First-principles data

formula; system; theory; remark; TS energy shift, covered minus clean surface, gas-referenced [eV]
reaction MoO* → Mo* + O* on Mo(110) precovered with 10.7 O per nm²; A = 1.12 nm²; r2SCAN+rVV10//rev-vdW-DF2; "the same calculation in rev-vdW-DF2 missed its lab check on clean surfaces' barriers; the layer has a lower arrangement that the search missed; the saddle has no imaginary mode on a rigid slab; the layer rearranges into a higher form than its reference, and a lower one may exist"; 1.85
*CNC(CH2)NC → *CH2CNC + *CN on Ru(0001) (CN precoverage 3.9 nm⁻²); A = 1.02 nm²; r2SCAN+rVV10//rev-vdW-DF2; the same calculation in rev-vdW-DF2 missed its lab check on clean surfaces' barriers; 0.74